Formula	Symmetry	Case	Functional	Remark	EA [eV]
MgLiBi(110) slab	F-43m	d_slab = 4.6 Å	rSCAN	doubtful: the cells may differ in a second way, such as a distortion that only some of them made, so their differences needn't come from the stated change	3.13
Na4H3F(110) slab	P4/mmm	d_slab = 4.8 Å	HSE06@PBE	-	0.88
LiCuClBr(11-20) slab	P3m1	d_slab = 3.9 Å	DFT (PBEsol)	-	2.63
Ga2AlP3(100) slab	Imm2	d_slab = 7.7 Å	RPBE+D3	-	4.06
aluminium oxide	-	(0001) film, around 9 Å in thickness	SCAN	-	1.41
hafnium germanate(001) slab	P2/c	d_slab = 4.9 Å	DFT (PBEsol)	-	3.15
ordered Sn0.5Ge0.5O2(100) slab	Cmmm	d_slab = 9.7 Å	DFT (PBEsol)	-	7.12
BiSbI6	R3	sheet, 3-layer	PBE+D3	-	3.94